Formula & Symmetry & Case & Theory & Result \\
\hline
NiAl9 & #123 & - & r²SCAN & density 3.33 g/cm³; energy above competing phases 39 meV/atom; cohesive energy 3.83 eV/atom; states at Fermi level 0.37 per eV per atom \\
Cu5MgGe2O8 & #12 & - & r²SCAN & formation energy -1.3 eV per atom \\
Sc2Si3O9 & P-1 & - & r²SCAN, of the electrons alone, at long wavelengths & birefringence 0.072; refractive index 1.779 \\
(10-11)-oriented LuCu6Ta7O22 surface & #148 & - & r²SCAN & surface energy 1.2 J/m² \\
Pd2TiO6 & #11 & - & r²SCAN & formation energy -1.4 eV per atom \\
Pb2MoO4 & P-421c & - & r²SCAN+U, at 300 K with vibrations & volume at 300 K with vibrations by r2SCAN+U 17.33 Å³ per atom \\
ScTi2O4N & #63 & - & r²SCAN & net magnetic moment 0.0 μB per atom \\
BaCdPF & #129 & - & r²SCAN & bulk modulus 53 GPa \\
BeIn2S4 & Fd-3m & wavelength: 355, thickness: 2000, diameter: 50, bias: 3, gap: HSE06, bands: semilocal & HSE06, with r²SCAN's spin-orbit correction & calculated band gap in the photodiode 2.27 eV \\
CuMg5O6 & #12 & - & r²SCAN+U & formation energy -2.7 eV per atom \\
TlTaO3 & Fd-3m & - & r²SCAN & volume 15 Å³ per atom \\
Pd12P2H5 & P4mm & - & linear response in PBEsol & electron-phonon coupling λ 0.47 \\